1. Sc₄AuGa₃ (Pmm2), neutral Sc monovacancy (V_{Sc}) (next to 1 Au and 6 Ga), periodic cell with 32 atoms: r²SCAN DOS within ~0.4 eV of EF 0.719 states/eV per atom
2. Zr₂Pt₂GaAl (P-6m2), Ge substitutional on Ga (Ge_{Ga}), substituted fraction x = 1/6: HSE12 DOS within ~0.4 eV of EF 0.481 states/eV per atom
3. BaCoS₂O₈ (C2/m): r2SCAN+rVV10 theoretical max. energy gap near EF 1.722 eV, theoretical HOMO-LUMO gap 1.722 eV
4. Ti6ZnBi (Pm-3), Pb substituting for Bi, 1 in 4: OFR2 (remark: doubtful: it includes the strain energy of another functional's geometry) substitutional energy 0.1 eV
5. RuRh₃, slab cut parallel to the (100) plane, thickness ≈ 8 Å: GGA-PBEsol cell parameter a 3.772 Å, b-axis lattice constant 15.13 Å, average nearest-neighbor distance 2.580 Å, thickness d from the bottommost to the topmost atom 5.606 Å
6. CsKSnF6 (P3m1): GGA-PBEsol incompressibility 24 GPa
7. Mg₂Pd₃As₂ (C2/m), neutral As monovacancy (V_{As}), periodic cell with 28 atoms: r²SCAN mean outward relaxation of the nearest neighbours around the defect -0.075 Å, displacement d_max of the most displaced host atom 0.402 Å
8. Ca₃Pt₄Ga₂ (C2/m), (010) surface, 4.2 Å thick: r²SCAN work function 3.5 eV
9. AgGaTe2 (R3m), neutral Te vacancy (next to 1 Ag and 3 Ga), 28-atom cell, from the pure elements: optB88-vdW (remark: doubtful: it includes the strain energy of another functional's geometry) defect formation enthalpy ΔHf 1.9 eV
10. VAlO₃ (P2₁/m), (100) surface, 9.8 Å thick: HISS (remark: not the ground state; doubtful: it includes the strain energy of another functional's geometry) γ_surf 1.7 J/m^2
11. WRh₄Pt₄ (I4/mmm), (001) surface, 3.9 Å thick: LDA (remark: doubtful) DOS within ~0.2 eV of EF 1.064 states/eV per atom
12. Sn4S4Se3Te (Cm), In substituting for Sn (site 3 of 3), 1 in 8: HSE theoretical max. energy gap near EF 0.621 eV, theoretical HOMO-LUMO gap 0.000 eV
13. BeHgS₂ (R3m): HSE theoretical max. energy gap near EF 1.802 eV, theoretical HOMO-LUMO gap 1.802 eV
14. La₄GaSb (C2/c), (100) surface, 8.2 Å thick: r²SCAN average nearest-neighbor distance 3.087 Å, slab thickness between the outermost nuclei 7.224 Å, shortest nearest-neighbor distance 2.941 Å
15. CdAs₂ (I4₁22), Sr substitutional on Cd (Sr_{Cd}), substituted fraction x = 1/16: GGA-PBEsol substitutional energy -1.5 eV
16. HfTeH2 (R3m): MS0 average electron effective mass 0.28 m_e
17. GaAlAsSb (R3m), (11-20) surface, 10.4 Å thick: GGA-PBEsol VBM depth below vacuum 4.9 eV
18. Zr₂Pd₃NiAl₂ (P3m1), (11-20) surface, 10.5 Å thick: r²SCAN DOS within ~0.2 eV of EF 0.609 states/eV per atom
19. Zn₃SSe₂ (Cc), (010) surface, 17.6 Å thick: r2SCAN+D3(BJ)+SOC (remark: doubtful: it includes the strain energy of another functional's geometry) γ_surf 0.6 J/m^2
20. Ba₂ZnAl₂ (C2/m), Au substitutional on Zn (Au_{Zn}), substituted fraction x = 1/7: GGA-PBEsol substitutional energy -1.1 eV
21. Cs4HClBr2 (P2/m), I substituting for Br (site 2 of 2), 1 in 8: LDA (remark: doubtful: it includes the strain energy of another functional's geometry) substitutional energy 0.5 eV
22. Rb2CaZn2Se2S2 (Cm): DSH theoretical band-gap energy 3.8 eV
23. Rb₂GeCl₄Br₂ (I4/mmm), S substitutional on Cl (S_{Cl}), substituted fraction x = 1/16: r²SCAN theoretical max. energy gap near EF 1.504 eV, theoretical HOMO-LUMO gap 0.000 eV
24. Ba₄SO₃ (P-43m): r²SCAN formation energy per atom -2.5 eV atom⁻¹
25. Ba₂YAg₃Bi₄ (P-4m2), neutral Y-on-Ba antisite (Y_{Ba}), periodic cell with 30 atoms: TM DOS within ~0.4 eV of EF 0.433 states/eV per atom
26. Sc₃In₃Ga₂N₈ (Pm), Al substitutional on In (Al_{In}) (site 3 of 3), substituted fraction x = 1/6: DD-r2SCANH theoretical max. energy gap near EF 2.918 eV, theoretical HOMO-LUMO gap 2.918 eV
27. Co2Hf3Si4 (C2/m): r²SCAN formation energy per atom -0.7 eV atom⁻¹
28. BaIn₂Te₄ (I422), (100) surface, 12.7 Å thick: HISS electron affinity (EA) 3.9 eV
29. WCl₄ (C2/m), Te substitutional on Cl (Te_{Cl}) (site 1 of 3), substituted fraction x = 1/24: r2SCAN+rVV10 theoretical max. energy gap near EF 0.637 eV, theoretical HOMO-LUMO gap 0.338 eV
30. In₂Ga₃P₂Sb₃ (Cm), (010) surface, 8.5 Å thick: PET-OMat-S+D3(BJ) (machine-learned potential) γ_surf 0.6 J/m^2
31. YMnPdSi2 (I-4m2): PET-OMat-S (machine-learned potential) isotropic shear modulus μ (Hill approximation) 57.15 GPa, E_Hill 138.6 GPa, second-order elastic constant C11 147.4 GPa, second-order elastic constant C12 46.15 GPa, second-order elastic constant C13 46.06 GPa, second-order elastic constant C33 152.0 GPa
32. VAu (P2₁/m): GGA-PBEsol DOS within ~0.2 eV of EF 0.807 states/eV per atom, mean carrier speed at the Fermi energy 3.109 10⁵ m/s